r²SCAN+rVV10 gives the band of the antisymmetric Si-C stretch of CH3 bonded to Si (mixed with the rock of CH3 bonded to Si; skeletal bend at Si bonded to two C, N and O; the higher in wavenumber of 2 such; one mode per cell) at the reacting site after the step SiMe2(NMe2)2 → SiMe2(NMe2)* + NMe2* on clean alpha-Al$_{2}$O$_{3}$ (0001) (1.4 nm² cell) (remark: not checked against measurements; other bonds also changed, which the equation doesn't show; the product may have lower forms) an infrared band strength per cell for out-of-plane polarisation of 4.3 km/mol.
PBEsol ΔSCF on r²SCAN+rVV10 geometries predicts that a surface Mo atom (bonded to 10 Mo, and to Cl and Si of the adsorbate; 0.1 Å above the adsorbate-free surface's top heavy atom; one of 2 alike) beside intact adsorbed SiCl2 on clean Mo(110) surface (coverage 0.89 per nm²) (remark: its lab check passed, but had no case like this; at best metastable, as a reacted form is lower) has a BE(Mo 3d5/2) relative to the Fermi edge with single-line experimental calibration of 227.73 eV and a Mo 3d5/2 core-level shift with respect to the substrate line of -0.16 eV.